Calculated properties

r2SCAN predicts that La₂TaNbO₈ in C2 has a La-site bond length averaged over the 8 nearest neighbours of 2.506 Å. PBE gives LaTaO₄ in P2/c a La-site bond length averaged over the 8 nearest neighbours of 2.528 Å.